Relaxed structures from a DFT study of randomly placed Pt atoms on Ni sites in NiAl (Pm-3m); 25.0 per 100 lattice sites, or 50% of the Ni sites

They can include metastable forms, forms that only their symmetry keeps from distorting, and reference structures, such as a clean host or a free molecule. Many lattices were held, and may come from another functional. Learned potentials proposed many of the starting structures, and made any amorphous part.

A periodic cell (106 Al, 53 Ni and 53 Pt atoms), relaxed in PBEsol with the lattice free:
212
Lattice="0.0044 -11.914 5.901 2.9779 -5.9539 -11.7931 14.9262 2.9768 2.9582" pbc="T T T"
Pt 2.995 -5.959 -11.738
Al 4.439 -7.578 -10.251
Ni 8.808 -5.914 -8.89
Pt 11.964 -5.9 -8.895
Ni 2.943 -9.006 -8.842
Ni 5.896 -8.975 -8.838
Pt 5.918 -6.004 -8.806
Ni 3.047 -5.927 -8.847
Al 4.396 -13.344 -7.394
Al 4.355 -10.34 -7.411
Al 4.367 -7.461 -7.373
Al 7.476 -7.486 -7.41
Al 10.403 -7.45 -7.423
Al 7.352 -4.47 -7.353
Al 10.402 -4.464 -7.406
Al 10.414 -10.536 -7.3
Al 7.561 -10.44 -7.323
Al 13.549 -7.464 -7.32
Al 16.49 -4.508 -7.256
Al 4.462 -4.437 -7.31
Al 13.458 -4.428 -7.325
Pt 2.963 -14.835 -5.901
Ni 5.878 -14.817 -5.917
Ni 8.95 -11.927 -5.852
Ni 11.997 -11.942 -5.909
Pt 2.881 -11.849 -5.922
Ni 9.007 -8.984 -5.871
Pt 11.956 -8.952 -5.9
Ni 14.889 -8.966 -5.856
Ni 2.953 -8.912 -5.9
Pt 5.985 -8.915 -5.947
Ni 17.856 -8.925 -5.864
Ni 2.975 -5.954 -5.942
Ni 5.992 -6.036 -5.883
Pt 8.93 -6 -5.939
Pt 11.941 -5.953 -5.9
Ni 14.95 -5.907 -5.88
Ni 6.013 -3.009 -5.872
Pt 8.903 -2.952 -5.874
Ni 11.877 -3.026 -5.899
Pt 14.995 -2.976 -5.89
Pt 5.925 -11.871 -5.846
Ni 2.974 -3.039 -5.833
Al 7.408 -13.421 -4.463
Al 10.455 -13.321 -4.466
Al 10.457 -10.488 -4.459
Al 16.325 -10.403 -4.465
Al 4.442 -7.434 -4.493
Al 4.546 -4.552 -4.541
Al 13.415 -4.455 -4.452
Al 10.513 -1.521 -4.451
Al 13.339 -1.544 -4.515
Al 7.349 -16.264 -4.417
Al 10.367 -16.347 -4.406
Al 4.493 -13.464 -4.356
Al 13.509 -13.3 -4.447
Al 13.525 -10.526 -4.414
Al 7.566 -10.368 -4.419
Al 4.348 -10.319 -4.405
Al 7.517 -7.452 -4.367
Al 10.374 -7.536 -4.388
Al 13.574 -7.458 -4.415
Al 16.326 -7.393 -4.44
Al 7.438 -4.575 -4.383
Al 1.472 -4.514 -4.447
Al 16.496 -4.535 -4.423
Al 10.433 -4.385 -4.366
Al 16.564 -1.483 -4.435
Al 4.481 -16.279 -4.329
Pt 15.04 -14.814 -2.98
Pt 2.924 -11.953 -2.968
Ni 11.984 -11.944 -3.006
Pt 2.988 -5.994 -3.007
Ni 9.065 -5.969 -2.983
Pt 11.947 -5.968 -2.966
Ni 14.866 -5.904 -2.989
Pt 2.981 -3.055 -2.971
Pt 6.011 -3.01 -2.98
Ni 8.942 -2.949 -2.982
Ni 11.972 -2.946 -2.981
Ni 3.034 -14.871 -2.898
Ni 5.943 -14.832 -2.874
Pt 8.845 -14.846 -2.922
Pt 11.959 -14.813 -2.895
Pt 5.909 -11.855 -2.89
Pt 8.987 -11.905 -2.895
Ni 14.992 -11.94 -2.937
Ni 9.025 -8.988 -2.919
Pt 12.012 -9.046 -2.93
Ni 14.918 -8.967 -2.925
Ni 2.922 -8.892 -2.944
Pt 5.938 -8.917 -2.923
Ni 5.903 -6.045 -2.943
Pt 14.902 -3.037 -2.941
Al 7.563 -7.424 -1.595
Al 7.555 -4.561 -1.604
Al 13.49 -10.545 -1.468
Al 1.535 -10.297 -1.453
Al 10.511 -7.492 -1.487
Al 13.455 -7.428 -1.496
Al 16.363 -7.327 -1.543
Al 1.431 -4.554 -1.456
Al 16.453 -4.504 -1.549
Al 10.473 -4.434 -1.537
Al 1.4 -1.593 -1.51
Al 10.536 -1.575 -1.501
Al 7.49 -1.442 -1.518
Al 4.49 -13.504 -1.393
Al 10.521 -13.328 -1.377
Al 13.438 -13.313 -1.446
Al 16.467 -13.314 -1.363
Al 7.495 -10.469 -1.396
Al 10.547 -10.486 -1.423
Al 16.311 -10.507 -1.432
Al 4.347 -10.346 -1.417
Al 4.356 -7.465 -1.437
Al 1.486 -7.367 -1.419
Al 4.436 -4.527 -1.435
Al 13.359 -4.417 -1.446
Al 4.4 -1.573 -1.415
Al 13.404 -1.579 -1.366
Al 7.359 -13.331 -1.345
Pt 9.102 0.053 -0.056
Pt 2.936 -11.954 0.029
Ni 5.864 -11.858 0.027
Ni 11.981 -11.896 0.008
Pt 5.975 -8.96 0.04
Pt 9.003 -8.959 -0.009
Ni 12.03 -8.931 -0.037
Pt 14.925 -8.879 -0.007
Pt 5.999 -6.009 -0.05
Pt 9.061 -6.022 0.031
Ni 11.958 -5.961 -0.032
Ni 2.906 -5.927 0.024
Pt 14.904 -5.843 -0.005
Ni 2.891 -3.075 -0.018
Pt 6.063 -3.011 -0.035
Pt 8.96 -3.003 -0.006
Ni 11.877 -3.032 -0.038
Ni 14.983 -2.996 0.008
Ni 14.875 -0.114 -0.012
Pt 2.88 -0.035 0.005
Ni 11.996 -0.038 -0.001
Ni 14.895 -12.016 0.07
Ni 9.053 -11.872 0.064
Ni 2.867 -8.787 0.059
Pt 5.859 0.07 0.057
Al 13.478 1.48 1.349
Al 4.5 -13.464 1.399
Al 7.429 -13.316 1.446
Al 10.605 -10.399 1.425
Al 13.422 -10.424 1.395
Al 4.394 -4.453 1.421
Al 13.408 -1.607 1.394
Al 10.579 -1.525 1.432
Al 10.581 1.546 1.42
Al 1.403 -13.486 1.51
Al 16.434 -10.559 1.466
Al 7.424 -10.484 1.492
Al 1.424 -10.343 1.515
Al 4.397 -10.343 1.459
Al 10.657 -7.482 1.501
Al 4.443 -7.39 1.464
Al 13.333 -7.408 1.472
Al 1.403 -7.315 1.468
Al 7.495 -4.569 1.522
Al 1.447 -4.492 1.484
Al 10.614 -4.513 1.496
Al 13.343 -4.382 1.467
Al 4.4 -1.587 1.487
Al 7.434 -1.41 1.489
Al 7.423 -7.463 1.577
Pt 14.916 -12.007 2.917
Pt 9.058 -11.929 2.919
Pt 9.014 -8.987 2.948
Ni 5.921 -8.874 2.946
Pt 14.918 -8.917 2.937
Pt 2.947 -8.822 2.948
Ni 5.91 -5.977 2.921
Pt 6.001 -3.058 2.935
Pt 9.075 -2.987 2.945
Pt 14.868 -0.102 2.947
Pt 2.864 -11.956 2.973
Pt 12.036 -11.904 2.988
Pt 5.772 -11.831 2.991
Ni 12.064 -8.947 2.98
Pt 9.052 -6.026 3.031
Ni 12.018 -5.953 3.012
Pt 2.998 -5.855 3.006
Pt 14.85 -5.87 2.983
Ni 11.966 -2.991 2.981
Ni 14.829 -2.972 2.962
Pt 11.992 0.005 2.972
Al 1.433 -10.358 4.387
Al 7.371 -10.351 4.428
Al 7.351 -7.416 4.446
Al 13.467 -10.398 4.538
Al 10.642 -10.345 4.468
Al 4.425 -10.248 4.498
Al 10.633 -7.45 4.467
Al 4.564 -7.431 4.484
Al 13.428 -7.436 4.501
Al 10.582 -4.511 4.472
Al 13.383 -4.395 4.489
Al 13.398 -1.578 4.534
Ni 5.978 -8.86 5.944
Pt 8.95 -8.886 5.907
Ni 12.026 -8.884 5.926
Ni 14.972 -8.913 5.912
Ni 11.991 -5.948 5.892
Ni 14.896 -5.851 5.894
Al 13.476 -7.382 7.269

A periodic cell (106 Al, 53 Ni and 53 Pt atoms), relaxed in PBEsol with the lattice free:
212
Lattice="-2.9708 5.9208 -11.8597 2.9765 -11.8321 -5.9267 -14.9661 -2.9874 0.0154" pbc="T T T"
Al -1.473 -4.412 -16.362
Al -7.464 -7.459 -16.289
Al -10.481 -7.434 -16.266
Al -4.611 -7.429 -16.286
Al -4.528 -4.538 -16.295
Al -7.563 -4.446 -16.318
Al -13.388 -7.404 -16.206
Ni -14.984 -5.915 -14.857
Pt -9.004 -8.927 -14.767
Pt -2.972 -5.962 -14.83
Pt -8.957 -5.934 -14.816
Ni -6.092 -5.924 -14.828
Pt 0.041 -5.863 -14.801
Pt -14.907 -3.032 -14.821
Ni -11.918 -3.004 -14.813
Pt -9.011 -2.883 -14.755
Pt -5.969 -2.947 -14.824
Pt -2.934 -2.872 -14.85
Ni -11.92 -8.91 -14.699
Pt -11.937 -5.907 -14.708
Al -4.595 -7.423 -13.408
Al -4.489 -4.496 -13.383
Al -16.41 -1.595 -13.352
Al -13.419 -1.529 -13.379
Al -4.474 -1.299 -13.379
Al -7.593 1.416 -13.363
Al -4.45 1.372 -13.356
Al -13.482 -10.383 -13.264
Al -10.476 -10.413 -13.273
Al -7.455 -7.47 -13.281
Al -13.513 -7.361 -13.255
Al -13.523 -4.54 -13.255
Al -7.52 -4.445 -13.305
Al -1.434 -4.422 -13.264
Al -1.428 -1.453 -13.303
Al -10.467 -1.433 -13.26
Al -7.514 -1.349 -13.325
Al -10.438 -7.405 -13.222
Al -1.437 -7.342 -13.213
Al -10.434 -4.442 -13.22
Pt -3.046 -8.828 -11.864
Ni -8.933 -5.963 -11.869
Pt -5.986 -5.924 -11.855
Ni -3.056 -5.931 -11.887
Pt -12.035 -2.972 -11.859
Ni -8.94 -2.913 -11.862
Pt -5.976 -2.897 -11.896
Pt -3.026 -2.92 -11.878
Pt -14.87 -0.06 -11.943
Ni -8.989 0.009 -11.887
Ni -2.909 0.026 -11.879
Ni -6.034 0.069 -11.907
Pt -11.979 2.924 -11.901
Ni -9.022 2.907 -11.894
Pt -2.889 2.944 -11.861
Pt -14.935 2.96 -11.904
Pt -6.066 2.998 -11.914
Pt -11.982 -8.869 -11.832
Ni -9.007 -8.921 -11.801
Ni -5.933 -8.889 -11.806
Ni -0.077 -8.878 -11.799
Ni -14.986 -5.97 -11.806
Ni -11.936 -5.955 -11.786
Ni 0.02 -5.86 -11.762
Ni -14.933 -3.04 -11.798
Ni -11.992 0.04 -11.818
Al -7.551 -4.417 -10.453
Al -10.443 -1.449 -10.487
Al -4.512 1.398 -10.472
Al -4.466 4.458 -10.452
Al -13.539 -10.404 -10.377
Al -7.519 -7.522 -10.412
Al -10.408 -7.388 -10.388
Al -13.463 -7.318 -10.376
Al -1.532 -7.283 -10.4
Al -13.472 -4.559 -10.38
Al -10.435 -4.53 -10.444
Al -1.579 -4.473 -10.384
Al -16.362 -1.543 -10.37
Al -1.48 -1.46 -10.434
Al -7.479 -1.376 -10.45
Al -4.516 -1.359 -10.419
Al -10.427 1.454 -10.444
Al -7.543 1.469 -10.423
Al -10.34 -10.422 -10.316
Al -7.493 -10.303 -10.327
Al -4.571 -10.326 -10.284
Al -4.496 -7.376 -10.349
Al -4.385 -4.469 -10.331
Al -13.491 -1.468 -10.341
Al -16.3 1.441 -10.254
Al -13.518 1.405 -10.281
Ni -11.999 -11.849 -8.905
Ni -8.863 -11.837 -8.938
Ni -6.013 -11.846 -8.938
Pt -11.938 -8.911 -8.923
Ni -8.953 -8.894 -8.866
Ni -5.991 -8.832 -8.93
Pt -0.025 -8.838 -8.875
Ni -11.886 -5.951 -8.882
Pt -8.956 -5.963 -8.862
Pt -6.056 -5.929 -8.87
Ni -3.065 -5.928 -8.854
Pt -11.932 -3.062 -8.908
Pt -8.979 -2.944 -8.911
Pt -5.919 -2.921 -8.927
Ni -2.995 -2.948 -8.88
Pt -0.109 -2.926 -8.863
Pt -8.984 0.014 -8.85
Ni -6.051 0.044 -8.908
Pt -3.007 -0.026 -8.911
Ni -9.056 2.945 -8.901
Pt -5.912 2.888 -8.938
Pt -2.94 2.939 -8.864
Pt -3.007 -8.844 -8.817
Pt 0.031 -5.843 -8.834
Pt -14.914 -2.958 -8.776
Pt -11.933 -0.07 -8.84
Ni -14.981 -0.066 -8.716
Al -10.388 -13.27 -7.57
Al -10.385 -10.364 -7.488
Al -7.411 -10.32 -7.475
Al -4.657 -10.382 -7.442
Al -1.577 -10.444 -7.389
Al 1.498 -10.35 -7.416
Al -10.465 -7.471 -7.374
Al -7.453 -7.536 -7.368
Al -4.573 -7.343 -7.351
Al -4.507 -4.462 -7.373
Al -1.639 -4.483 -7.391
Al -7.456 -1.527 -7.369
Al -4.515 -1.459 -7.408
Al -7.53 1.539 -7.448
Al -4.452 1.452 -7.356
Al -13.424 -10.371 -7.35
Al -13.33 -7.393 -7.334
Al -1.573 -7.244 -7.339
Al -13.343 -4.525 -7.318
Al -10.504 -4.465 -7.33
Al -7.439 -4.364 -7.312
Al -10.495 -1.557 -7.276
Al -13.404 -1.523 -7.283
Al -1.556 -1.422 -7.321
Al -1.51 1.445 -7.264
Al -10.455 1.543 -7.285
Pt -8.848 -11.844 -6.001
Ni -11.898 -8.939 -5.957
Ni -8.985 -8.938 -5.978
Ni 0.071 -5.876 -5.964
Ni -6.032 -11.875 -5.914
Pt -3.133 -11.876 -5.946
Ni -0.017 -11.858 -5.94
Pt -11.834 -11.85 -5.944
Ni -5.972 -8.883 -5.935
Pt -0.162 -8.903 -5.935
Pt -3.114 -8.824 -5.872
Ni -11.841 -5.995 -5.892
Pt -8.93 -5.915 -5.924
Ni -6.053 -5.92 -5.922
Ni -3.096 -5.88 -5.895
Ni -14.828 -3.053 -5.895
Ni -11.945 -2.979 -5.886
Ni -8.983 -2.975 -5.889
Ni -6.003 -2.964 -5.876
Pt -0.021 -2.992 -5.939
Pt -3.103 -2.928 -5.882
Ni -11.891 0.016 -5.891
Pt -8.979 -0.023 -5.861
Pt -6.02 0 -5.92
Ni -3.052 0.006 -5.861
Pt -14.933 -0.056 -5.827
Al -7.475 -10.296 -4.498
Al -13.372 -7.468 -4.511
Al -10.441 -7.511 -4.501
Al -7.473 -7.478 -4.512
Al 1.507 -7.348 -4.529
Al -1.514 -4.576 -4.466
Al -13.301 -4.496 -4.485
Al -10.503 -4.412 -4.452
Al -1.499 -1.419 -4.507
Al -1.534 1.451 -4.478
Al -10.393 -10.341 -4.449
Al -4.586 -7.275 -4.45
Al -1.522 -7.241 -4.447
Al -4.636 -4.507 -4.431
Al -7.433 -4.378 -4.443
Al -7.501 -1.572 -4.365
Al -13.313 -1.489 -4.439
Al -10.471 -1.548 -4.416
Al -4.642 -1.5 -4.382
Al -4.496 1.468 -4.44
Ni -11.893 -6.01 -3.059
Pt -8.944 -5.977 -2.991
Ni -6.081 -5.92 -2.985
Ni -3.076 -5.896 -2.976
Ni 0.067 -5.901 -3.013
Pt -3.026 -3.062 -2.972
Pt -14.879 -2.975 -3.05
Ni -11.889 -2.973 -2.976
Ni -8.984 -3.027 -3.007
Pt 0.012 -3.024 -3.016
Ni -6.107 0.035 -2.967
Ni -6.046 -3.005 -2.919
Pt -3.072 -0.078 -2.924
Al -13.347 -4.506 -1.623
Al -10.46 -4.476 -1.595
Al -10.39 -1.475 -1.625
Al -7.545 -1.51 -1.581
Al -7.458 -4.473 -1.485
Al -4.65 -1.516 -1.502
Al -1.493 -1.477 -1.482
Pt -14.875 -3.003 -0.044

A periodic cell (106 Al, 53 Ni and 53 Pt atoms), relaxed in PBEsol with the lattice free:
212
Lattice="-0.0042 -5.9031 11.9699 -8.8878 8.8604 5.9902 -11.8365 -8.8521 -2.9874" pbc="T T T"
Pt -11.874 -8.834 -2.907
Al -10.43 -7.272 -1.461
Al -13.327 -7.227 -1.417
Ni -8.869 -2.949 -0.054
Ni -11.808 -5.83 -0.017
Pt -5.899 -2.981 0.029
Pt -11.877 -8.853 0.084
Pt -8.867 -5.869 0.126
Ni -14.907 -5.834 0.075
Al -13.34 -4.434 1.437
Al -13.304 -7.245 1.48
Al -10.311 -4.379 1.527
Al -1.475 -1.567 1.525
Al -10.331 -1.471 1.55
Al -7.367 -1.522 1.503
Al -4.486 -1.495 1.505
Al -13.342 -1.331 1.523
Al -4.502 1.495 1.514
Al -10.379 -7.359 1.611
Al -4.508 -4.458 1.615
Al -16.329 -4.378 1.581
Al -7.355 -4.439 1.614
Ni -11.889 -8.856 2.979
Ni -8.963 -8.874 3.011
Ni -5.91 -5.872 3.05
Pt -11.812 -5.8 3.026
Ni -17.742 -2.9 3.003
Pt -14.821 -2.816 2.989
Pt -17.773 0.021 3.01
Ni -11.799 0.038 3.023
Ni -14.768 0.065 3.042
Pt -2.98 0.102 3.016
Ni -8.95 -5.872 3.09
Pt -14.808 -5.826 3.129
Ni -5.906 -2.962 3.106
Pt -3.009 -2.96 3.057
Pt -11.894 -2.85 3.079
Pt -8.827 -2.925 3.088
Pt -5.961 -0.062 3.053
Pt -8.93 0.072 3.126
Ni -8.819 2.982 3.132
Pt -5.977 3.023 3.053
Al -13.248 -10.411 4.435
Al -10.509 -10.337 4.43
Al -10.401 -7.48 4.419
Al -7.387 -7.378 4.374
Al -13.284 -7.406 4.525
Al -7.348 -4.486 4.487
Al -4.435 -4.536 4.528
Al -19.257 -1.584 4.543
Al -16.318 -1.448 4.517
Al -16.25 1.519 4.535
Al -13.265 1.46 4.525
Al -13.259 4.452 4.541
Al -10.391 4.503 4.548
Al -13.335 -4.364 4.638
Al -16.36 -4.338 4.554
Al -10.353 -4.305 4.61
Al -1.434 -1.593 4.58
Al -4.468 -1.489 4.557
Al -13.25 -1.316 4.568
Al -10.384 1.481 4.584
Al -7.375 1.525 4.638
Al -4.504 1.566 4.59
Al -7.406 4.497 4.629
Al -10.397 -1.403 4.69
Al -7.425 -1.426 4.656
Ni -11.868 -11.842 5.918
Ni -11.898 -8.899 5.94
Pt -8.866 -5.952 5.9
Pt -14.794 -8.853 6.015
Pt -8.967 -8.909 6.01
Ni -14.819 -5.969 6.012
Pt -11.811 -5.958 6.037
Ni -5.92 -5.988 5.985
Pt -5.907 -2.992 5.995
Ni -3.021 -3.023 5.989
Pt -17.817 0.028 6.026
Pt -2.901 -0.022 5.952
Ni -5.918 0.073 6.033
Ni -8.944 5.941 6.025
Ni -17.745 -2.868 6.082
Pt -14.811 -2.875 6.075
Ni -11.883 -2.858 6.078
Ni -8.826 -2.92 6.057
Pt -14.785 0.117 6.066
Ni -11.788 0.093 6.097
Ni -8.899 0.077 6.052
Ni -14.834 2.967 6.079
Pt -11.887 2.975 6.131
Pt -8.881 2.996 6.071
Ni -5.937 3.034 6.115
Ni -11.855 5.876 6.067
Al -4.398 -4.603 7.421
Al -16.315 -4.459 7.439
Al -7.373 -4.479 7.446
Al -1.499 -4.473 7.359
Al -10.315 -4.333 7.433
Al -4.467 -1.422 7.432
Al -13.246 -10.355 7.474
Al -10.508 -10.365 7.476
Al -13.286 -7.461 7.53
Al -10.461 -7.542 7.548
Al -16.35 -7.433 7.522
Al -7.36 -7.418 7.452
Al -4.355 -7.324 7.467
Al -13.285 -4.463 7.453
Al -10.293 -1.41 7.472
Al -7.457 -1.371 7.475
Al -13.225 -1.342 7.522
Al -7.406 1.43 7.505
Al -4.504 1.487 7.497
Al -7.396 4.565 7.53
Al -19.32 -1.504 7.553
Al -16.335 -1.365 7.563
Al -13.323 1.527 7.641
Al -10.35 1.455 7.599
Al -10.326 4.495 7.574
Al -16.283 1.542 7.664
Pt -8.878 -11.827 8.883
Ni -8.846 -8.948 8.921
Pt -5.854 -8.919 8.903
Ni -5.923 -5.996 8.902
Ni -2.874 -5.964 8.927
Ni -17.842 -5.88 8.897
Pt -14.791 -5.912 8.915
Ni -11.77 -5.938 8.938
Pt -8.912 -5.945 8.859
Pt -11.804 -2.96 8.942
Pt -2.986 -3.004 8.897
Ni -8.782 -2.934 8.896
Pt -5.934 -2.912 8.928
Ni -5.924 0 8.927
Ni -8.886 2.978 8.949
Ni -11.868 -11.828 8.975
Ni -14.797 -8.911 8.99
Ni -11.913 -8.939 8.978
Pt -17.794 -2.989 8.951
Pt -14.826 -2.902 8.988
Ni -14.764 0.01 8.989
Ni -8.878 0.041 8.961
Ni -11.806 0.052 8.996
Pt -5.983 2.941 8.995
Ni -11.781 2.976 9.02
Ni -8.884 5.901 9.044
Al -10.324 -7.501 10.347
Al -13.316 -10.386 10.439
Al -10.361 -10.33 10.399
Al -13.28 -7.404 10.362
Al -7.386 -7.439 10.411
Al -4.398 -7.387 10.411
Al -16.355 -7.346 10.393
Al -4.487 -4.595 10.355
Al -19.318 -4.504 10.394
Al -13.255 -4.483 10.446
Al -7.36 -4.535 10.356
Al -10.336 -4.444 10.371
Al -1.46 -4.424 10.417
Al -16.32 -1.397 10.401
Al -13.245 -1.439 10.403
Al -10.272 -1.423 10.36
Al -7.424 -1.346 10.398
Al -10.288 1.529 10.402
Al -13.286 1.555 10.401
Al -7.508 4.424 10.448
Al -7.439 -10.322 10.503
Al -16.349 -4.58 10.485
Al -4.506 -1.375 10.482
Al -7.448 1.437 10.479
Al -10.34 4.386 10.505
Ni -11.769 -2.952 11.831
Pt -8.875 -2.973 11.829
Pt -14.779 -8.82 11.894
Ni -14.776 -5.956 11.87
Pt -11.775 -5.916 11.929
Ni -5.961 -5.924 11.896
Pt -17.812 -3.016 11.883
Pt -14.744 -2.999 11.908
Pt -5.951 -3.004 11.889
Pt -3.017 -2.959 11.888
Pt -14.758 0.028 11.872
Pt -11.756 0.004 11.899
Ni -8.874 0.049 11.932
Ni -11.789 2.921 11.897
Ni -8.896 2.933 11.893
Pt -11.777 -8.876 11.954
Pt -8.832 -5.995 11.971
Ni -17.885 -5.934 11.953
Pt -2.989 -5.922 11.998
Ni -5.941 -0.018 11.967
Ni -8.914 5.809 11.97
Al -7.399 1.503 13.305
Al -16.275 -7.269 13.419
Al -16.228 -4.55 13.371
Al -13.289 -4.487 13.448
Al -19.331 -4.408 13.42
Al -16.279 -1.496 13.419
Al -13.208 -1.516 13.386
Al -10.32 -1.512 13.405
Al -7.456 -1.454 13.396
Al -4.455 -1.445 13.424
Al -10.376 1.499 13.389
Al -10.333 -4.382 13.469
Al -7.428 -4.421 13.49
Pt -11.762 -2.936 14.942
Ni -11.856 -0.008 14.913
Pt -8.939 -0.032 14.933
Pt -5.968 0.083 14.946
Pt -8.912 2.913 14.924
Pt -14.784 -2.987 15.007
Al -10.465 1.392 16.478
Al -7.44 1.45 16.529
